Simulation summary

r2SCAN+rVV10 with HSE06 band edges predicts that I-42d MgSiAs2(110) on I-42d MgGeP2(110) (remark: not checked against measurements) has a valence offset (film less substrate) of 0.38 eV and a conduction offset (film less substrate) of 0.05 eV.

r2SCAN+rVV10 with HSE06 band edges gives SnO2(101) [P42/mnm] on GeSe(100) [Pnma] a valence offset (film less substrate) of -3.13 eV and a conduction offset (film less substrate) of -1.61 eV.

r2SCAN+rVV10 with HSE06 band edges predicts that SrF2(111) [Fm-3m] on SrCaSi(001) [Pnma] has a valence offset (film less substrate) of -7.10 eV and a conduction offset (film less substrate) of 1.13 eV.

r2SCAN+rVV10 with HSE06 band edges predicts that Ba3SiO5(001) [I4/mcm] on Lu2Ti2O7(100) [Fd-3m] has a valence offset (film less substrate) of 1.58 eV and a conduction offset (film less substrate) of 2.25 eV.

r2SCAN+rVV10 with HSE06 band edges predicts that CdS(100) [F-43m] on CsN3(112) [I4/mcm] has a valence offset (film less substrate) of 0.86 eV and a conduction offset (film less substrate) of -2.43 eV.

r2SCAN+rVV10 predicts that CdTe(100) [F-43m] on InSb(100) [F-43m], coincidence cell 2 has a valence offset (film less substrate) of -0.39 eV. When the interface of InSb with CdTe is measured, the valence band offset is 0.87 eV (in size, (100) face, room temperature deposit, not ordered, abrupt interface, soft X-ray photoemission).

r2SCAN+rVV10 with HSE06 band edges gives PbS(100) [Fm-3m] on Ga2Te5(121) [I4/m] a valence offset (film less substrate) of 0.78 eV.

r2SCAN+rVV10 with dielectric-dependent hybrid r2SCAN band edges predicts that I-42d AgGaSe2(101) on I-42d ZnSnAs2(101) (remark: this method missed its lab check) has a valence offset (film less substrate) of -1.17 eV and a conduction offset (film less substrate) of -0.19 eV.

r2SCAN+rVV10 gives ZnSe(100) [F-43m] on GaP(100) [F-43m], coincidence cell 2 a valence offset (film less substrate) of -0.04 eV.

r2SCAN+rVV10 with HSE06 band edges predicts that ZrS3(001) [P21/m] on Y2O3(110) [Ia-3] has a valence offset (film less substrate) of -0.70 eV and a conduction offset (film less substrate) of -4.42 eV.

r2SCAN+rVV10 with HSE06 band edges predicts that Imma Zn2SnO4(011) [spinel (111)] on P63/mmc K3As(10-10) has a valence offset (film less substrate) of -2.89 eV and a conduction offset (film less substrate) of -0.80 eV.

r2SCAN+rVV10 with HSE06 band edges gives F-43m AlAs(110) on Fm-3m KBr(110) a valence offset (film less substrate) of 2.07 eV and a conduction offset (film less substrate) of -1.47 eV.